Calculated properties

With PBE+D3(BJ), we obtain for CdPTe₃ (space group C2/m) (uniaxial strain ∥ [100]: -1.5%) (remark: doubtful: the gap is so narrow that the bands may be inverted) a harmonic mean of the directional hole effective masses of 0.417 m_e.

Calculations on V₂Se₅ (space group I4/mmm) with LDA (remark: doubtful: it includes the strain energy of another functional's geometry) yield a formation energy per atom of -0.1 eV/atom.